First-principles data

Task: estimate the r²SCAN, initial state alone result for Ac3FeAl2O9 (space group No. 164) (element: O).
Answer: mean initial-state O 1s core-level binding energy 527.06 eV and span of 1s core-level energies over all oxygen sites without final-state effects 0.12 eV